DFT results

InSbS4 (Imma, no. 74)
functional: DFT (r2SCAN)
per-atom electron population of the occupied S(3p) states: 4.5
occupied S 3p band center relative to the valence band maximum: -2.24 eV

Ir19Mg10B16 (I-43m, no. 217)
functional: DFT (r2SCAN)
per-atom electron population of the occupied Ir(5d) states: 8.0
occupied Ir 5d band centre relative to EF: -3.78 eV
per-atom electron population of the occupied B(2p) states: 2.7
occupied B 2p band centre relative to EF: -4.91 eV

Sc8Si3AsTe4 (R-3m)
functional: DFT (r2SCAN)
per-atom electron population of the occupied Sc(3d) states: 1.8
occupied Sc 3d band centre relative to EF: -2.46 eV
per-atom electron population of the occupied Si(3p) states: 3.4
occupied Si 3p band centre relative to EF: -1.91 eV
per-atom electron population of the occupied As(4s) states: 1.6
occupied As 4s band centre relative to EF: -11.21 eV

InZn4Pd5 (P4/mmm, no. 123)
functional: DFT (r2SCAN)
per-atom electron population of the occupied Pd(4d) states: 9.5
occupied Pd 4d band centre relative to EF: -3.33 eV
per-atom electron population of the occupied Zn(3d) states: 10
occupied Zn 3d band centre relative to EF: -7.51 eV
per-atom electron population of the occupied In(5s) states: 1.0
occupied In 5s band centre relative to EF: -6.76 eV

CuRhSrSb2 (P4/nmm, no. 129)
functional: DFT (r2SCAN)
per-atom electron population of the occupied Sb(5p) states: 3.8
occupied Sb 5p band centre relative to EF: -3.57 eV

Rb2RuTe3O12 (R-3m)
functional: DFT (r2SCAN)
per-atom electron population of the occupied Rb(4p) states: 6.0
occupied Rb 4p band center relative to the valence band maximum: -9.82 eV
per-atom electron population of the occupied Ru(4d) states: 5.8
occupied Ru 4d band center relative to the valence band maximum: -3.49 eV
per-atom electron population of the occupied Te(5s) states: 0.7
occupied Te 5s band center relative to the valence band maximum: -11.13 eV

In5Rh6Ti (Cmmm, no. 65)
functional: DFT (r2SCAN)
per-atom electron population of the occupied In(5p) states: 2.1
occupied In 5p band centre relative to EF: -4.11 eV

Hf5Al3 (P63/mcm)
functional: DFT (r2SCAN)
per-atom electron population of the occupied Hf(5d) states: 3.0
occupied Hf 5d band centre relative to EF: -1.49 eV
per-atom electron population of the occupied Al(3p) states: 2.5
occupied Al 3p band centre relative to EF: -2.02 eV

AuAg3Sr (I4mm, no. 107)
functional: DFT (r2SCAN)
per-atom electron population of the occupied Ag(4d) states: 9.9
occupied Ag 4d band centre relative to EF: -4.80 eV
per-atom electron population of the occupied Au(5d) states: 9.8
occupied Au 5d band centre relative to EF: -4.65 eV

Na3Ce2PuS6 (C2/m)
functional: DFT (r2SCAN)
per-atom electron population of the occupied S(3p) states: 4.8
occupied S 3p band center relative to the valence band maximum: -3.17 eV

Rh2S3 (R-3, no. 148)
functional: DFT (r2SCAN)
per-atom electron population of the occupied Rh(4d) states: 7.8
occupied Rh 4d band center relative to the valence band maximum: -2.74 eV
per-atom electron population of the occupied S(3p) states: 4.4
occupied S 3p band center relative to the valence band maximum: -3.88 eV

Ni4MgLa2Sb3 (P-4m2, no. 115)
functional: DFT (r2SCAN)
per-atom electron population of the occupied Sb(5s) states: 1.5
occupied Sb 5s band centre relative to EF: -10.17 eV
per-atom electron population of the occupied Sb(5p) states: 3.7
occupied Sb 5p band centre relative to EF: -3.65 eV

NiRhZn (P-3m1)
functional: DFT (r2SCAN)
per-atom electron population of the occupied Ni(3d) states: 8.8
occupied Ni 3d band centre relative to EF: -1.95 eV
per-atom electron population of the occupied Rh(4d) states: 8.6
occupied Rh 4d band centre relative to EF: -2.47 eV
per-atom electron population of the occupied Zn(3d) states: 10
occupied Zn 3d band centre relative to EF: -7.02 eV

Zn2Ni (Cmcm, no. 63)
functional: DFT (r2SCAN)
per-atom electron population of the occupied Ni(3d) states: 9.1
occupied Ni 3d band centre relative to EF: -1.86 eV
per-atom electron population of the occupied Zn(3d) states: 10
occupied Zn 3d band centre relative to EF: -7.80 eV

PtSr3P2 (Pnma, no. 62)
functional: r2SCAN+rVV10
per-atom electron population of the occupied Pt(5d) states: 9.3
occupied Pt 5d band center relative to the valence band maximum: -3.24 eV
per-atom electron population of the occupied P(3p) states: 4.6
occupied P 3p band center relative to the valence band maximum: -2.54 eV

Sn4Cu4La7SrO24 (Pm, no. 6)
functional: DFT (r2SCAN)
per-atom electron population of the occupied La(5d) states: 1.1
occupied La 5d band centre relative to EF: -3.38 eV
per-atom electron population of the occupied La(4f) states: 0.2
occupied La 4f band centre relative to EF: -2.48 eV
per-atom electron population of the occupied Cu(3d) states: 9.2
occupied Cu 3d band centre relative to EF: -2.61 eV